First-principles data

Task: estimate the r2SCAN+rVV10 result for an MFM capacitor at V = 0 (film: Pca21 ZrO₂ (001), both electrodes: W (110)) (film thickness 8 cation planes, BCC W electrodes strained to the film, sharp interfaces, single domain, cubic fluorite reference for P) (remark: this method missed its lab check; includes any change in the interface's bonding).
Answer: n-type Schottky barrier for P away from the electrode relative to P toward it -0.13 eV, n-type Schottky barrier shift for P away from the electrode relative to P toward it, rescaled to a thick ferroelectric layer -0.12 eV and effective screening length of the electrodes -0.010 Å

Task: estimate the PBE0-D3(BJ)//ωB97X-D3(BJ) result for gaseous Mo(OEt)⁻ (quintet, anion of: ethoxomolybdenum).
Answer: spin-state splitting E_el(septet) − E_el(quintet) 0.03 eV

Task: estimate the r2SCAN+rVV10 on rescaled PBEsol geometries result for a large monolayer island on the (110) surface of Cu in Fm-3m (unreconstructed, Wulff shape at 0 K from the step along [1-10], the step along [1-12] and the step along [001]) (remark: this method missed its lab check; not converged with the slab's thickness or the k-mesh; sensitive to numerical error, as the lowest step costs so little).
Answer: ratio of maximum to minimum island width 7.55, relative contribution of step edges parallel to [11̄0] to the island perimeter 88 %, relative contribution of step edges parallel to [11̄2] to the island perimeter 2 % and relative contribution of step edges parallel to [001] to the island perimeter 10 %

Q: What does LC-ωPBE-D3(BJ)/SMD//B3LYP-D4 with no outer waters give for the aqueous equilibrium [Mn(H2O)6]²⁺ + C2H3O2⁻ ⇌ [Mn(C2H3O2)(H2O)4]⁺ + 2 H2O (ligand, in any protonation state: acetate) (remark: the same calculation in ωB97M-V/SMD missed its lab check; the method's mean absolute error on like measurements is 8.8 log units)?
A: The log₁₀ K_bind (25 °C) is 7.1.